Compound  Case  Theory  Remark  Atomic charge of Al from Bader analysis [e]  Σq_Bader over the ligands [e]  Outward displacement of the Al atom [Å]  Minimum Al-surface bond length [Å]  Remaining surface coordination of the Al atom, ligands excluded
pristine α-Al₂O₃(0001)  top Al atom (originally bonded to 3 O) carrying 1 SCH3 (the surface has 1 H on its O atoms), cell area 1.37 nm²  r²SCAN+rVV10  -  2.53  -0.81  0.57  1.73  3
AlF₃ (amorphous)  top Al atom (originally bonded to 5 F) carrying 3 Me2amd (the surface has 3 F fewer; Me2amd = N,N'-dimethylacetamidinate), cell area 1.39 nm²  r²SCAN+rVV10  a state may be metastable; one site of one small amorphous model  2.55  -2.32  1.48  1.81  1